{"formula": "Ta3Nb4", "sg": "I4/mmm", "case": "(110) surface, 7.0 Å film", "xc": "r2SCAN+SOC", "work function φ [eV]": 4.74}
{"formula": "Pt2Cu13", "sg": "P-1", "case": "(010) surface, 10.7 Å film", "xc": "PBEsol", "work function φ [eV]": 4.78}
{"formula": "MgTi5", "sg": "P-6m2", "case": "(11-20) surface, 4.4 Å film", "xc": "r2SCAN+rVV10", "work function φ [eV]": 3.37}
{"formula": "Zr3Nb2N5", "sg": "C2/m", "case": "(110) surface, 12.0 Å film", "xc": "HSE12", "work function φ [eV]": 3.45}
{"formula": "Nb8Sn", "sg": "I4/mmm", "case": "(110) surface, 13.9 Å film", "xc": "r2SCAN+SOC", "work function φ [eV]": 4.54}
{"formula": "Ti2Se3", "sg": "R-3c", "case": "(11-20) surface, 12.5 Å film", "xc": "r2SCAN+D3(BJ)-ATM", "work function φ [eV]": 4.83}
{"formula": "Mn3Fe", "case": "(0001)-oriented film, about 12 Å thick ({0001} on the underlying hexagonal axes), with Ni for the outermost Fe", "xc": "HSE06", "work function φ [eV]": 4.63}
{"formula": "HfTiNbN3", "sg": "P3m1", "case": "(11-20) surface, 7.7 Å film", "xc": "HSE06", "work function φ [eV]": 3.05}
{"formula": "SrMg2PtIn", "sg": "I4mm", "case": "(100) surface, 6.6 Å film", "xc": "r2SCAN", "work function φ [eV]": 3.35}
{"formula": "MnNi3", "sg": "R-3m", "case": "(0001) surface, 10.1 Å film", "xc": "HSE06", "remark": "doubtful", "work function φ [eV]": 4.02}
{"formula": "Y6BiSe5", "sg": "C2/m", "case": "(010) surface, 6.1 Å film", "xc": "HISS", "work function φ [eV]": 2.69}
{"formula": "Ta3WRu2", "case": "(101)-oriented film, about 9 Å thick ({310} on the underlying cubic axes), with Cu for the outermost Ru", "xc": "HSE03", "work function φ [eV]": 4.58}
{"formula": "ordered Hf0.2Zr0.4Ti0.4N", "sg": "Immm", "case": "(001) surface, 15.6 Å film", "xc": "WC", "work function φ [eV]": 2.42}
{"formula": "WV3Se8", "sg": "Cm", "case": "atomically thin sheet, 1 layer", "xc": "r2SCAN+rVV10", "work function φ [eV]": 5.73}
{"formula": "WMoIrAg", "sg": "Pmma", "case": "(100) surface, 8.9 Å film", "xc": "r2SCAN", "work function φ [eV]": 4.89}
{"formula": "TiMnRhGe", "case": "(110)-oriented film, about 13 Å thick, with Pb for the outermost Ge", "xc": "HSE06", "remark": "doubtful: this k-mesh is coarse for a metal", "work function φ [eV]": 4.28}
{"formula": "TaW2Mo", "sg": "F-43m", "case": "(110) surface, 6.7 Å film", "xc": "r2SCAN", "work function φ [eV]": 4.77}
{"formula": "NbMnFeAl", "sg": "F-43m", "case": "(110) surface, 4.2 Å film", "xc": "LDA", "work function φ [eV]": 4.59}
{"formula": "Pd3NiZn2", "sg": "Cmmm", "case": "(010) surface, 6.3 Å film", "xc": "r2SCAN", "remark": "doubtful", "work function φ [eV]": 4.64}
{"formula": "LaNi9In2", "sg": "P4/mbm", "case": "(100) surface, 8.2 Å film", "xc": "r2SCAN", "work function φ [eV]": 4.45}
{"formula": "HfAgZn", "case": "(100)-oriented film, about 8 Å thick (on the ordered crystal's own axes)", "xc": "optB86b-vdW", "work function φ [eV]": 4.05}
{"formula": "Y3PtZn3Si2", "sg": "P-62m", "case": "(10-10) surface, 5.9 Å film", "xc": "r2SCAN+D3(BJ)-ATM", "work function φ [eV]": 3.10}
{"formula": "Mg4PdAu2", "sg": "R-3m", "case": "(0001) surface, 21.9 Å film", "xc": "HSEsol", "work function φ [eV]": 3.49}
{"formula": "RuNi3Cu2", "sg": "P3m1", "case": "(11-20) surface, 6.3 Å film", "xc": "HSE06", "remark": "doubtful", "work function φ [eV]": 4.27}
{"formula": "NbPd2Al3", "sg": "P4/mmm", "case": "(101) surface, 14.1 Å film", "xc": "r2SCAN+SOC", "work function φ [eV]": 4.45}
{"formula": "Nb4AlC2P", "sg": "P-6m2", "case": "(11-20) surface, 4.8 Å film", "xc": "PBEsol", "work function φ [eV]": 3.92}
{"formula": "nickel monoboride", "sg": "Pnma", "case": "(001) surface, 11.8 Å film", "xc": "r2SCAN", "work function φ [eV]": 4.79}
{"formula": "Mg8Pt2Bi3", "sg": "Cmmm", "case": "(110) surface, 15.3 Å film", "xc": "LDA", "work function φ [eV]": 3.63}
{"formula": "hcp calcium", "case": "(0001) surface, 16.0 Å film", "xc": "HSE06", "work function φ [eV]": 3.11, "experiment": "Ca (Fm-3m): work function = 2.9 eV (approximate)"}
{"formula": "Ti4GaC2Se", "sg": "P-6m2", "case": "(11-20) surface, 6.3 Å film", "xc": "PBEsol", "work function φ [eV]": 3.59}
{"formula": "CaRhN", "sg": "P4/mmm", "case": "(110) surface, 5.0 Å film", "xc": "PBEsol", "work function φ [eV]": 3.46}
{"formula": "Co2Pd6Ni", "sg": "Fmmm", "case": "(100) surface, 3.8 Å film", "xc": "r2SCAN", "work function φ [eV]": 4.84}